Computed values

| compound | system | functional | net spin moment of the cell [μB] | largest spin moment on one atom [μB] |
|---|---|---|---|---|
| chalcopyrite ZnSiAs2 | Co_Zn center, 1-in-8 replacement | vdW-DF | 3 | 2.068 |